Formula	Symmetry	Case	Method	Remark	Result
Pd5BiSe2	I4/mmm	-	vdW-DF3-opt2	-	net magnetic moment μ 0.00 Bohr magnetons per atom
L10 PdFe(110) surface	P4/mmm	-	r2SCAN	-	work function Φ 4.50 eV
ZnAl2GeN4	Pmn21	-	r2SCANh	-	mean atomic volume 10.8 Å³/atom
wolframite-type MoMnO4	-	-	HSE06	without scattering by spins	a-axis lattice thermal conductivity at 300 K (BTE, HSE06) 3.03 W/mK; phononic thermal conductivity κ_ph parallel to the crystallographic b axis at 300 K from the BTE at the HSE06 level 1.56 W/mK; κ_L along c at 300 K (HSE06, phonon BTE) 4.71 W/mK; isotropic average of κ_l at 300 K in the absence of isotopic disorder (HSE06 Boltzmann transport calculation) 3.11 W/mK; lattice contribution to the thermal conductivity at 300 K, maximum over all directions (Boltzmann transport, HSE06) 4.76 W/mK
Nb3MnS6(0001) surface	P6322	-	r2SCAN	-	γ_surf 0.61 J m-2
Sc4Al4O11	P1	-	r2SCAN+rVV10	-	mean atomic volume 9.7 Å³/atom
ZnNiFe4O8	F-43m	-	r2SCAN+U, with HSE06's ε∞	-	highest optical phonon frequency for q → 0 including the nonanalytic term 664 cm⁻¹; largest principal refractive index 2.22
AuSb	Fm-3m	-	derived from Eliashberg theory (on r2SCAN's linear response, with PBEsol's spin-orbit correction)	-	thermodynamic critical magnetic field at 0 K 43 mT
zinc-blende ZnTe	-	-	phonons at Γ and the response to a field (r2SCAN+rVV10)	-	static dielectric constant ε_s (AMSET input) 10.3; effective phonon energy for polar optical scattering 26 meV
ilmenite-type VCuO3	R-3	temperature: 300, bands: hse06, doping: 19	r2SCAN's bands fitted to HSE06's (with spin-orbit coupling)	-	HSE06+SOC band gap of the bands used (negative for band overlap) 1.43 eV
ScMo2O6	P21	-	HSE06	without scattering by spins	a-axis lattice thermal conductivity at 300 K (BTE, HSE06) 10.48 W/mK; phononic thermal conductivity κ_ph parallel to the crystallographic b axis at 300 K from the BTE at the HSE06 level 9.45 W/mK; κ_L along c at 300 K (HSE06, phonon BTE) 8.85 W/mK; isotropic average of κ_l at 300 K in the absence of isotopic disorder (HSE06 Boltzmann transport calculation) 9.71 W/mK; lattice contribution to the thermal conductivity at 300 K, maximum over all directions (Boltzmann transport, HSE06) 10.69 W/mK
AcPtAl	Pnma	-	r2SCAN	-	net magnetic moment μ 0.00 Bohr magnetons per atom
ScLu3	P63/mmc	-	PBEsol	-	net magnetic moment μ 0.00 Bohr magnetons per atom
Zn2CdMgTe4	I-42m	temperature: 300, mass of: Cd, mass: 24.3	Boltzmann equation in r2SCAN+rVV10, with Cd's mass set to 24.3	-	coherence fraction κ_C/(κ_P + κ_C) at 300 K from r2SCAN BTE calculations with one element's mass modified 1.19 %; relative weight of four-phonon processes in the scattering of heat-conducting phonons at 300 K after changing the mass of one atomic species (r2SCAN Boltzmann transport) 22.9 %; mean free path above which phonons carry half of the heat at 300 K (Boltzmann transport equation, r²SCAN, altered mass for one element) 226.7 nm; κ_ph,a (300 K, r2SCAN BTE, modified mass for one atomic species) 10.01 W/mK; r2SCAN lattice thermal conductivity κ_lat in the b direction at 300 K from the Boltzmann transport equation with one element's mass altered 10.01 W/mK; r²SCAN Boltzmann transport lattice thermal conductivity κ_lat along c at 300 K with an artificial mass for one element 8.77 W/mK
AlCuGeSe4	I-4	-	r2SCAN+rVV10	-	mean atomic volume 22.9 Å³/atom
AlTe	P63/mmc	-	PBEsol, with HSE06's band energies	-	hole mobility weighted by the density-of-states effective mass to the power 3/2 73 cm²/Vs; in-plane hole mobility (ab plane of a tetragonal, trigonal or hexagonal crystal) 88 cm²/Vs
AlZn3Mg2	R-3m	-	r2SCAN	-	net magnetic moment μ 0.00 Bohr magnetons per atom
Mg3WN4	Pmn21	-	perturbation theory (r2SCAN)	-	high-frequency dielectric constant used as input to AMSET 4.6
ZnMg3O4(110) surface	Pmn21	-	r2SCAN	-	γ_surf 1.43 J m-2
VAl2O5	Cmcm	-	HSE06	the magnetic order is undecided	largest atom-resolved magnetic moment 0.77 μ_B; magnetization 0.15 T; magnetic energy difference ΔE = E_other − E_FM (lowest-energy other order) 0.0 meV per magnetic atom
Pd3Pr2Ge5	Ibam	-	r2SCAN	-	formation energy per atom -0.78 eV/atom
GeSi2S6	C2/c	-	r2SCAN+rVV10	-	mean atomic volume 22.2 Å³/atom
AgErTe2	P3m1	temperature: 300	HSE06	-	lattice contribution to the thermal conductivity at 300 K, maximum over all directions (Boltzmann transport, HSE06) 1.10 W/mK; isotropic average of κ_l at 300 K in the absence of isotopic disorder (HSE06 Boltzmann transport calculation) 0.98 W/mK; four-phonon scattering rate normalized to the total rate for heat-carrying phonons at 300 K (BTE at the HSE06 level) 25.0 %; MFP below which phonons contribute 50% of κ_lat at 300 K (HSE06, BTE) 39.6 nm; a-axis lattice thermal conductivity at 300 K (BTE, HSE06) 1.10 W/mK; phononic thermal conductivity κ_ph parallel to the crystallographic b axis at 300 K from the BTE at the HSE06 level 1.10 W/mK
Sc2MgTe4	Fd-3m	-	HSE06	-	calculated band gap 1.16 eV
HfNdSbO6	P312	-	HSE06	-	formation energy per atom -2.77 eV/atom
In2RbAs2	C2/m	-	phonons alone in PBEsol, at 300 K	-	electronic mean free path ℓ at T = 300 K 8.7 nm
AlMoSi	I4mm	-	r2SCAN+rVV10, for the best-conducting or the mean polarisation	-	photon energy at which the imaginary part of the interband dielectric function reaches 1 (highest-conductivity polarization or polarization average) 0.42 eV
PbKBP2O8	Cc	-	r2SCAN	-	formation energy per atom -2.37 eV/atom
zinc-blende TlP	-	temperature: 300	PBEsol	without scattering by electrons; metallic, and in good metals electrons carry most of the heat; the lattice part leaves out scattering by electrons, so may be too high	lattice thermal conductivity along the most conductive direction at 300 K from the Boltzmann transport equation with PBEsol 21.05 W/mK; average lattice thermal conductivity of the isotopically pure crystal at 300 K (BTE, PBEsol) 21.26 W/mK; PBEsol lattice thermal conductivity κ_a at T = 300 K from the Peierls–Boltzmann equation 21.05 W/mK; BTE-calculated LTC parallel to the b axis at 300 K using the PBEsol functional 21.05 W/mK; c-axis lattice thermal conductivity at 300 K (BTE, PBEsol) 21.05 W/mK
Ga5Pd2Mg5(31-2) surface	C2/m	-	r2SCAN	-	work function Φ 3.85 eV
CaFe2O4-type Y2SrO4(100) surface	-	-	r2SCAN	-	γ_surf 1.17 J m-2
A15 Nb3Al	Pm-3n	-	r2SCAN	-	mean atomic volume 17.4 Å³/atom